First-principles data

According to DFT-r2SCAN, B$_{4}$MgNb$_{2}$ (Immm, orthorhombic) has a magnetic moment of 0.0 μB per atom.